Calculated properties

Compound & Space group & Theory & Remark & ΔHf [eV atom⁻¹] \\
\hline
WVCSi & Pmm2 & PET-MAD-S 1.6 (machine-learned potential) & - & -0.11 \\
BaNaN & I4mm & RPA@r²SCAN & doubtful: it includes the strain energy of another functional's geometry & 0.26 \\
MgScIrPb & F-43m & DFT (PBEsol) & - & -0.31 \\
LaYO3 & P21/m & DFT (PBEsol) & - & -3.47 \\
RuIr & P3m1 & DFT (r2SCAN) & - & 0.00 \\
Ga6P5As & P-4m2 & DFT (r2SCAN) & - & -0.51 \\
Hf3Zr & P-6m2 & r²SCAN-L & - & 0.00 \\
InGaPSb & R3m & vdW-DF-cx & doubtful: it includes the strain energy of another functional's geometry & -0.08 \\
BeMg3O4 & I-42m & RPA@r²SCAN & - & -2.88 \\
AgGaP2Se4S2 & C2 & PET-OMat-S+D3(BJ) (machine-learned potential) & - & -0.27 \\
HgZn5Se6 & P3m1 & r²SCAN+rVV10 & doubtful: it includes the strain energy of another functional's geometry & -0.70 \\
MgYScAl & F-43m & rSCAN & - & -0.32 \\
Ti2NbC2Si & P-6m2 & hybrid DFT (HSE06) & - & -0.88 \\
SrHgC2O6 & R-3 & mBEEF & doubtful: it includes the strain energy of another functional's geometry & -1.80 \\
CaLaPd2As2 & P-3m1 & PET-OMat-S (machine-learned potential) & - & -1.12 \\
Au2PdCuIn2 & C2 & MACE-MPA-0 (machine-learned potential) & - & -0.19 \\
BaTiAs2O8 & C2/m & r²SCAN+D3(BJ)-ATM & - & -2.31 \\
CsAlTe2 & C2 & DFT (PBEsol) & - & -0.78 \\
sodalite-type Ca4Al6O13 & - & hybrid DFT (HSE06) & - & -3.14 \\
Mn3FeRu2Ni3Ga3 & Imm2 & DFT (PBEsol) & - & -0.20 \\
ZrTiSe2Te2 & P3m1 & vdW-DF2 & - & -1.00 \\
Cd3Te2Se & Cm & DFT (r2SCAN) & - & -0.62 \\
MgAg2GeO4 & I-4 & RPA@r²SCAN & - & -1.53 \\
SrPb2O2F2 & C2/m & r²SCAN+rVV10 & - & -2.41 \\